Calculated properties

- M-phase (P21/c) ZrO$_{2}$ (111) film with 6 layers of metal ions and vacuum on both sides, bare, doped with 2 N for O and 1 O vacancy per 49 Å² cell, dopants in the outermost cation layer: one-shot HSE06 on r2SCAN+rVV10 orbitals and geometries (remark: not checked against measurements) solution energy (taking up NH3 and giving off H2O) 2.451 eV per N
- zircon (ZrSiO$_{4}$), V$_\text{Si}$ center, net spin 0 μB at charge -2 and 1 μB at charge -3, in a metastable form at charge -3: r2SCAN + one-dimensional multiphonon theory with HSE06 coupling (remark: one charge is never the lowest (negative U); the repulsion is overstated; such values missed their lab check badly, and real capture can be far faster) direct multiphonon capture cross-section at 300 K (electron capture at charge -2) 4.4e-23 cm²
- alpha-quartz SiO2 [P3221], C on Si's site next to interstitial H, net spin 1 μB at charge 0 and 0 μB at charge -1, in a metastable form at charge -1: hybrid DFT (HSE06) (remark: it has rearranged away from the named sites; one charge is never the lowest (negative U); such values missed their lab check) emission width at 0 K (hole capture at charge -1) 0.77 eV
- orthorhombic (Pca2_1) HfO$_{2}$(001) ferroelectric capacitor with Ti-terminated TiN(111) electrodes at zero bias, 8 cation planes thick, rock-salt TiN strained to fit the film, abrupt single-domain model, polarization counted from cubic fluorite, with 1/2 O removed for each outermost cation at its top interface, polarized toward the top interface: RPBE on r2SCAN+rVV10 geometries (remark: the same calculation in HSE06 missed its lab check; electrons in the film probably pin an interface's barrier) electron barrier (interface that the polarization points away from) 0.94 eV, electron barrier (interface that the polarization points toward) 0.35 eV, hole barrier (interface that the polarization points away from) 3.59 eV, hole barrier (interface that the polarization points toward) 4.18 eV
- c-boron nitride, nearest-neighbor Mg$_\text{B}$–H$_\text{i}$ pair, charge -1, spin 1/2, about C3v symmetry, nucleus: Mg with 1 H at 1.67 Å and 4 N at 1.80 to 1.85 Å, part of the defect, 1.67 Å from the atom with the most spin: DD-PBE0 on HSE06 geometries (remark: this charge is never the stable one; the isotropic part lacks core polarization) isotropic ²⁵Mg hyperfine coupling a 2.50 MHz, axial ²⁵Mg hyperfine coupling b (A∥ = a + 2b) -1.56 MHz
- diamond-cubic germanium, Hg$_\text{Ge}$ center, at the measured lattice, charge 0, spin 1, about C3v symmetry, nucleus: Ge with 3 Ge at 2.42 to 2.44 Å and 1 Hg at 2.57 Å, 2.57 Å from the atom with the most spin, mean of 3 alike: PBEsol on HSE06 geometries (remark: the ground state is unsure; probably depends on the cell's size; sensitive to the k-mesh; the isotropic part lacks core polarization) isotropic ⁷³Ge hyperfine coupling a -8.42 MHz, axial ⁷³Ge hyperfine coupling b (A∥ = a + 2b) -3.11 MHz
- bare W(100), one impact of a neutral 15 eV He atom, incident along the normal, on a line that passes 1.86 Å from W at the top and 1.91 Å from W at the top, slab at 0 K, depths below the host's highest atom, negative above it: r2SCAN molecular dynamics (remark: one trajectory, not a mean) depth of the projectile (at 253.9 fs) 1.63 Å
- polar orthorhombic (Pca21) HfO2 with Lu on 6.25% of the cation sites and compensating vacancies on 1.56% of the O sites, (111) film at -2% biaxial strain, one quasi-random Hf30Lu2O63 cell: DFT-LDA (remark: not checked against measurements) lattice constant a 5.140 Å, lattice constant b 4.952 Å, lattice constant c 4.999 Å
- HCOO adsorbed on Rh(111) precovered with 2.5 Me-amd per nm², 1.57 nm² cell, Me-amd: N,N'-dimethylacetamidinate: r2SCAN+rVV10//rev-vdW-DF2 (remark: the same calculation in rev-vdW-DF2 missed its lab check on clean surfaces; the slab's lower magnetic state isn't used; the clean surface's cell may differ in width) change in adsorption energy from the clean surface (positive if weaker) -0.12 eV
- bare CoSi2(111), ending in a Si-Co-Si trilayer, ordered monolayer of the thiol C18H38S (R-SH → RS* + ½ H2, R = octadecyl), 3.28 molecules per nm², 2 per cell: rev-vdW-DF2 (remark: this kind of calculation missed its lab check) monolayer thickness (from the uncoated surface's top atom to the molecules', not counting H) 15.0 Å
- wurtzite aluminum nitride [P6$_{3}$mc], nearest-neighbor Sc$_\text{Al}$–V$_\text{Al}$ pair, charge 0, spin 3/2, about Cs symmetry, nucleus: Al with 4 N at 1.86 to 1.89 Å, 3.8 Å from the atom with the most spin, mean of 2 alike: hybrid DFT (HSE06) (remark: the isotropic part lacks core polarization) isotropic ²⁷Al hyperfine coupling a -7.99 MHz, axial ²⁷Al hyperfine coupling b (A∥ = a + 2b) 0.43 MHz
- O diffusion along the Σ17 (410)[001] symmetric tilt grain boundary in fcc Cu: DFT (r2SCAN) (remark: this method missed its lab check) segregation energy from its most stable site in bulk Cu (negative if bound) -1.31 eV
- amorphous indium-gallium oxide (1:2 In:Ga), In atom (bonded to 6 O at 2.11 to 2.37 Å), defect-free, quenched sample 7: LAK on r2SCAN geometries (remark: such values missed their lab check, which had only other elements; a learned potential made the glass) quadrupole coupling C_Q of ¹¹⁵In 248 MHz
- reaction [RuO(OH)$_{4}$] + C$_{4}$H$_{6}$O$_{6}$ ⇌ [RuO$_{2}$(C$_{4}$H$_{4}$O$_{6}$)(H$_{2}$O)] + 2 H$_{2}$O in aqueous solution, ligand, in any protonation state: L-tartrate: PBE0-D3(BJ)/SMD//B3LYP-D4 with no outer waters (remark: not checked against measurements, and ωB97M-V/SMD's mean absolute error on binding constants is 9.3 log units) log10 of the equilibrium constant at 25 °C 1.8
- reaction Al(C2H5)3* → Al(C2H5)2* + C2H5* on Al-terminated γ-TiAl(110) precovered with 3.7 N(CH3)2 per nm², 1.37 nm² cell: RPBE//rev-vdW-DF2 (remark: the barrier may be far too high, as the path may not begin at the reactant's lowest pose; the layer rearranges into a higher form than its reference, and a lower one may exist; getting through the layer probably has a higher barrier) energy of the transition state relative to the gas-phase reactant 2.13 eV
- beta-silicon nitride, nearest-neighbor Ge$_\text{Si}$–Hf$_\text{Si}$ pair, in its lowest form at each charge: hybrid DFT (HSE06) (remark: not checked against measurements) change in formation energy at a hydrostatic volume change of -1.5% (charge -2, Fermi level at the valence band top) 388 meV, change in formation energy at a hydrostatic volume change of +1.5% (charge -2, Fermi level at the valence band top) -403 meV, change in formation energy at -2% biaxial strain in the (001) plane (charge -2, Fermi level at the valence band top) 1166 meV, change in formation energy at +2% biaxial strain in the (001) plane (charge -2, Fermi level at the valence band top) -1259 meV, change in formation energy at -1% strain under uniaxial stress along [100] in the most favourable orientation (charge -2, Fermi level at the valence band top) 80 meV, change in formation energy at +1% strain under uniaxial stress along [100] in the most favourable orientation (charge -2, Fermi level at the valence band top) -276 meV